First-principles data

* indium gallium oxide (amorphous, 1 In per 5 Ga), O atom (bonded to 1 In and 2 Ga; 3.46 Å from the defect) at an O vacancy (charge 0; the missing O was bonded to 3 Ga; nearest metals Ga at 1.4 Å, Ga at 1.7 Å, Ga at 2.1 Å, Ga at 3.1 Å and Ga at 3.6 Å): r²SCAN (remark: such values missed their lab check; a learned potential made the glass) ¹⁷O quadrupolar coupling constant C_Q 5.11 MHz, electric field gradient asymmetry parameter 0.41
* indium gallium oxide (amorphous, 1 In per 2 Ga), O atom (bonded to 1 In and 2 Ga at 1.82 to 2.52 Å), defect-free, melt-quenched sample 7: r²SCAN (remark: such values missed their lab check; a learned potential made the glass) ¹⁷O quadrupolar coupling constant C_Q -4.59 MHz, electric field gradient asymmetry parameter 0.82
* amorphous indium gallium zinc oxide with an atomic ratio of In:Ga:Zn = 1:1:4, O atom (bonded to 1 Ga and 3 Zn; 3.51 Å from the defect) at interstitial H (charge -1; as H on metal; nearest metals Zn at 1.8 Å, Ga at 1.8 Å, Zn at 2.2 Å, Zn at 2.5 Å and Zn at 2.7 Å): LAK on r2SCAN geometries (remark: such values missed their lab check; a learned potential made the glass; usually not the lowest form at this charge) ¹⁷O quadrupolar coupling constant C_Q 2.49 MHz
* indium gallium oxide (amorphous, 2 In per 1 Ga), O atom (bonded to 4 In; 3.33 Å from the defect) at an O vacancy holding two H (charge +2; as one H on metal and a hydroxyl; the missing O was bonded to 1 In and 2 Ga; nearest metals Ga at 2.0 Å, Ga at 2.1 Å, In at 2.4 Å, In at 3.0 Å and Ga at 3.7 Å): HSE06 on r2SCAN geometries (remark: such values missed their lab check; a learned potential made the glass) ¹⁷O quadrupolar coupling constant C_Q -2.44 MHz
* amorphous In-Ga-Zn oxide (In:Ga:Zn = 5:1:6), O atom (bonded to 1 Ga and 3 Zn at 1.90 to 2.04 Å), defect-free, quenched sample 5: r²SCAN (remark: such values missed their lab check; a learned potential made the glass) ¹⁷O quadrupolar coupling constant C_Q -2.51 MHz, electric field gradient asymmetry parameter 0.51
* gallium zinc oxide (amorphous, 5 Ga per 1 Zn), O atom (bonded to 3 Ga and 1 Zn; 3.76 Å from the defect) at an O vacancy (charge +2; the missing O was bonded to 2 Ga and 1 Zn; nearest metals Ga at 1.8 Å, Zn at 2.4 Å, Ga at 2.5 Å, Ga at 3.2 Å and Ga at 3.5 Å): r²SCAN (remark: such values missed their lab check; a learned potential made the glass; the sign means little, as η is near 1) ¹⁷O quadrupolar coupling constant C_Q 1.94 MHz, electric field gradient asymmetry parameter 0.98
* gallium zinc oxide (amorphous, 2 Ga per 1 Zn), O atom (bonded to 1 Ga and 2 Zn; 3.26 Å from the defect) at interstitial H (charge +1; as a hydroxyl; nearest metals Ga at 2.2 Å, Ga at 2.4 Å, Ga at 2.6 Å, Ga at 3.1 Å and Zn at 3.3 Å): r²SCAN (remark: such values missed their lab check; a learned potential made the glass) ¹⁷O quadrupolar coupling constant C_Q 5.42 MHz, electric field gradient asymmetry parameter 0.39
* indium gallium oxide (amorphous, 3 In per 1 Ga), O atom (bonded to 3 In and 1 Ga; 3.09 Å from the defect) at an O vacancy holding one H (charge +1; as H on metal; the missing O was bonded to 3 In and 1 Ga; nearest metals In at 2.1 Å, In at 2.1 Å, Ga at 2.4 Å, In at 2.6 Å and In at 3.6 Å): r²SCAN (remark: such values missed their lab check; a learned potential made the glass) ¹⁷O quadrupolar coupling constant C_Q 2.74 MHz, electric field gradient asymmetry parameter 0.71
* indium zinc oxide (amorphous, 2 In per 1 Zn), O atom (bonded to 3 In and 1 Zn at 1.89 to 2.53 Å), defect-free, melt-quenched sample 7: HSE06 on r2SCAN geometries (remark: such values missed their lab check; a learned potential made the glass) ¹⁷O quadrupolar coupling constant C_Q -2.20 MHz
* amorphous indium gallium zinc oxide with an atomic ratio of In:Ga:Zn = 1:4:1, O atom (bonded to 2 In and 2 Ga at 1.90 to 2.44 Å), defect-free, melt-quenched sample 7: HSE06 on r2SCAN geometries (remark: such values missed their lab check; a learned potential made the glass) ¹⁷O quadrupolar coupling constant C_Q 3.69 MHz
* amorphous indium gallium zinc oxide with an atomic ratio of In:Ga:Zn = 1:1:2, O atom (neighbours In at 2.04 Å (which has 5 O), In at 2.12 Å (6 O), In at 2.23 Å (6 O), Zn at 2.25 Å (5 O); 3.05 Å from the defect) at an O vacancy (charge +2; the missing O was bonded to 2 In, 1 Ga and 1 Zn; nearest metals In at 2.3 Å, Zn at 2.5 Å, Ga at 2.8 Å, In at 2.8 Å and Ga at 3.0 Å): HSE06 on r2SCAN geometries (remark: such values missed their lab check; a learned potential made the glass) ¹⁷O quadrupolar coupling constant C_Q -4.00 MHz, electric field gradient asymmetry parameter 0.56
* amorphous indium gallium zinc oxide with an atomic ratio of In:Ga:Zn = 3:1:1, O atom (bonded to 1 In and 3 Zn; 3.25 Å from the defect) at an O vacancy holding one H (charge +1; as H on metal; the missing O was bonded to 2 In and 2 Zn; nearest metals Zn at 1.9 Å, Zn at 1.9 Å, In at 2.1 Å, In at 2.5 Å and Zn at 3.7 Å): HSE06 on r2SCAN geometries (remark: such values missed their lab check; a learned potential made the glass) ¹⁷O quadrupolar coupling constant C_Q -1.21 MHz
* amorphous indium gallium zinc oxide with an atomic ratio of In:Ga:Zn = 10:1:1, O atom (bonded to 3 In at 2.06 to 2.11 Å), defect-free, melt-quenched sample 5: HSE06 on r2SCAN geometries (remark: such values missed their lab check; a learned potential made the glass) ¹⁷O quadrupolar coupling constant C_Q 4.26 MHz
* indium zinc oxide (amorphous, 1 In per 3 Zn), O atom (bonded to 1 In and 3 Zn; 3.41 Å from the defect) at interstitial H (charge -1; as H on metal; nearest metals Zn at 1.6 Å, Zn at 1.7 Å, In at 3.0 Å, Zn at 3.0 Å and In at 3.1 Å): r²SCAN (remark: such values missed their lab check; a learned potential made the glass; the structure isn't a minimum in HSE06; usually not the lowest form at this charge) ¹⁷O quadrupolar coupling constant C_Q 2.05 MHz, electric field gradient asymmetry parameter 0.78
* amorphous indium gallium zinc oxide with an atomic ratio of In:Ga:Zn = 2:1:3, O atom (bonded to 1 In and 3 Zn; 3.89 Å from the defect) at interstitial H (charge +1; as a hydroxyl; nearest metals Ga at 2.2 Å, Zn at 2.4 Å, Zn at 2.6 Å, Ga at 2.9 Å and In at 2.9 Å): LAK on r2SCAN geometries (remark: such values missed their lab check; a learned potential made the glass) ¹⁷O quadrupolar coupling constant C_Q -1.78 MHz
* gallium zinc oxide (amorphous, 1 Ga per 2 Zn), O atom (bonded to 2 Ga and 1 Zn at 1.81 to 2.01 Å), defect-free, melt-quenched sample 3: HSE06 on r2SCAN geometries (remark: such values missed their lab check; a learned potential made the glass; the sign means little, as η is near 1) ¹⁷O quadrupolar coupling constant C_Q 5.85 MHz
* amorphous indium gallium zinc oxide with an atomic ratio of In:Ga:Zn = 2:3:1, O atom (bonded to 1 In and 2 Ga; 2.70 Å from the defect) at an O vacancy holding one H (charge +1; as H on metal; the missing O was bonded to 2 In and 2 Ga; nearest metals Ga at 1.9 Å, In at 2.3 Å, Ga at 2.5 Å, In at 2.8 Å and Ga at 3.6 Å): HSE06 on r2SCAN geometries (remark: such values missed their lab check; a learned potential made the glass) ¹⁷O quadrupolar coupling constant C_Q 3.59 MHz
* amorphous indium gallium zinc oxide with an atomic ratio of In:Ga:Zn = 2:1:2, O atom (bonded to 1 Ga and 2 Zn; to 1 In, 1 Ga and 2 Zn without the defect; 3.37 Å from the defect) at an O vacancy (charge 0; the missing O was bonded to 3 In and 1 Zn; nearest metals In at 1.7 Å, Zn at 1.8 Å, In at 2.1 Å, In at 2.6 Å and Zn at 3.5 Å): r²SCAN (remark: such values missed their lab check; a learned potential made the glass) ¹⁷O quadrupolar coupling constant C_Q 2.62 MHz, electric field gradient asymmetry parameter 0.86
* amorphous-phase In2O3, O atom (bonded to 4 In; 3.99 Å from the defect) at interstitial H (charge -1; as a hydroxyl; nearest metals In at 2.6 Å, In at 2.7 Å, In at 2.8 Å, In at 2.8 Å and In at 2.9 Å): LAK on r2SCAN geometries (remark: such values missed their lab check; a learned potential made the glass; metals trap two of the electrons, and in HSE06 such forms are almost never as stable as charge +1; includes a lasting rearrangement of the glass) ¹⁷O quadrupolar coupling constant C_Q -1.47 MHz
* amorphous indium gallium zinc oxide with an atomic ratio of In:Ga:Zn = 4:1:1, O atom (bonded to 3 In and 2 Zn; 3.43 Å from the defect) at interstitial H (charge +1; as a hydroxyl; nearest metals Zn at 2.5 Å, In at 2.6 Å, In at 2.6 Å, In at 3.3 Å and Zn at 3.4 Å): LAK on r2SCAN geometries (remark: such values missed their lab check; a learned potential made the glass) ¹⁷O quadrupolar coupling constant C_Q -1.80 MHz
* amorphous indium gallium zinc oxide with an atomic ratio of In:Ga:Zn = 1:2:1, O atom (bonded to 2 In and 2 Ga; 3.77 Å from the defect) at interstitial H (charge -1; as H on metal; nearest metals Ga at 1.6 Å, Ga at 1.8 Å, Ga at 2.8 Å, In at 3.0 Å and Ga at 3.2 Å): LAK on r2SCAN geometries (remark: such values missed their lab check; a learned potential made the glass; usually not the lowest form at this charge) ¹⁷O quadrupolar coupling constant C_Q -2.05 MHz
* indium gallium oxide (amorphous, 1 In per 1 Ga), O atom (bonded to 1 In and 2 Ga; 2.71 Å from the defect) at an O vacancy with one H 4.3 Å away (charge -1; as H on metal; the missing O was bonded to 1 In and 2 Ga; the metals nearest to the vacant site are Ga at 1.6 Å, Ga at 1.7 Å, In at 1.8 Å, Ga at 2.7 Å and Ga at 4.2 Å): r²SCAN (remark: such values missed their lab check; a learned potential made the glass; metals trap two of the electrons, and in HSE06 such forms are almost never as stable as charge +1) ¹⁷O quadrupolar coupling constant C_Q 6.15 MHz, electric field gradient asymmetry parameter 0.52
* amorphous-phase Ga2O3, O atom (of a hydroxyl; neighbours Ga at 1.88 Å (which has 4 O), Ga at 1.94 Å (5 O); H at 0.976 Å; 0.98 Å from the defect) at interstitial H (charge +1; as a hydroxyl; nearest metals Ga at 2.4 Å, Ga at 2.5 Å, Ga at 3.0 Å, Ga at 3.1 Å and Ga at 3.2 Å): HSE06 on r2SCAN geometries (remark: such values missed their lab check; a learned potential made the glass) ¹⁷O quadrupolar coupling constant C_Q 8.08 MHz, electric field gradient asymmetry parameter 0.77
* amorphous indium gallium zinc oxide with an atomic ratio of In:Ga:Zn = 3:2:1, O atom (bonded to 2 Ga and 1 Zn; 3.75 Å from the defect) at an O vacancy holding one H (charge +1; as H on metal; the missing O was bonded to 1 In, 1 Ga and 2 Zn; nearest metals Ga at 1.9 Å, Zn at 2.3 Å, In at 2.5 Å, Zn at 2.6 Å and Ga at 3.2 Å): r²SCAN (remark: such values missed their lab check; a learned potential made the glass; includes a lasting rearrangement of the glass) ¹⁷O quadrupolar coupling constant C_Q 5.40 MHz, electric field gradient asymmetry parameter 0.28
* amorphous Ga-Zn oxide (Ga:Zn = 1:1), O atom (bonded to 1 Ga and 3 Zn at 1.86 to 2.16 Å), defect-free, quenched sample 7: r²SCAN (remark: such values missed their lab check; a learned potential made the glass) ¹⁷O quadrupolar coupling constant C_Q -3.16 MHz, electric field gradient asymmetry parameter 0.87
* amorphous indium gallium zinc oxide with an atomic ratio of In:Ga:Zn = 1:3:6, O atom (bonded to 1 In and 2 Ga at 1.83 to 2.10 Å), defect-free, melt-quenched sample 5: HSE06 on r2SCAN geometries (remark: such values missed their lab check; a learned potential made the glass) ¹⁷O quadrupolar coupling constant C_Q 5.34 MHz
* amorphous indium gallium zinc oxide with an atomic ratio of In:Ga:Zn = 1:3:2, O atom (bonded to 2 Ga and 2 Zn at 1.91 to 2.12 Å), defect-free, melt-quenched sample 6: r²SCAN (remark: such values missed their lab check; a learned potential made the glass; the sign means little, as η is near 1) ¹⁷O quadrupolar coupling constant C_Q 3.01 MHz, electric field gradient asymmetry parameter 0.98
* indium zinc oxide (amorphous, 1 In per 2 Zn), O atom (bonded to 1 In and 3 Zn; 3.41 Å from the defect) at an O vacancy (charge +2; the missing O was bonded to 2 In and 2 Zn; nearest metals Zn at 2.2 Å, In at 2.5 Å, In at 2.6 Å, Zn at 2.7 Å and Zn at 3.1 Å): r²SCAN (remark: such values missed their lab check; a learned potential made the glass) ¹⁷O quadrupolar coupling constant C_Q -1.14 MHz, electric field gradient asymmetry parameter 0.78
* indium zinc oxide (amorphous, 1 In per 1 Zn), O atom (bonded to 2 In and 1 Zn; 3.59 Å from the defect) at an O vacancy (charge 0; the missing O was bonded to 1 In and 2 Zn; nearest metals Zn at 1.7 Å, In at 1.8 Å, Zn at 2.3 Å, Zn at 3.4 Å and Zn at 3.5 Å): HSE06 on r2SCAN geometries (remark: such values missed their lab check; a learned potential made the glass; the structure isn't a minimum in HSE06) ¹⁷O quadrupolar coupling constant C_Q 4.01 MHz